Calculated properties

compound, system, method, remark, result
bare Mo(110), "reaction Hf(NMe2)4 → C8H23HfN4* + H* (by C-H scission; Hf(NMe2)4 = tetrakis(dimethylamido)hafnium) at a full inhibitor layer of bis(dimethylamino)dimethylsilane (bound by SiMe2(NMe2)2 → SiC6H17N2* + ½ H2; 2.0 per nm²), less one molecule per cell,, 1.54 nm² cell, gas at 10 Pa", transition-state theory on rev-vdW-DF2//r2SCAN+rVV10, "not checked against measurements; an unconfirmed saddle; assumes that the H is carried off; the inhibitors move aside, over an unknown barrier; with estimated vibrations", "log10 of the net rate per site in s⁻¹ at 150 °C, for this reaction in the absence of competing ones 0.7; log10 of the net rate per site in s⁻¹ at 250 °C, for this reaction in the absence of competing ones -0.6; log10 of the net rate per site in s⁻¹ at 350 °C, for this reaction in the absence of competing ones -1.5"
reaction Ir(C2H4)2(Cp)* → Ir(cyclo[CCHCHCHCH])(C2H4)2* + H* on Ir(211), -, r2SCAN+rVV10//rev-vdW-DF2, the same calculation in rev-vdW-DF2 missed its lab check; it probably has a faster way to split; no saddle was found on the path, "maximum energy along the proposed reaction path, relative to the adsorbed reactant 0.52 eV; barrier along the proposed path, relative to the gas-phase reactant -3.76 eV"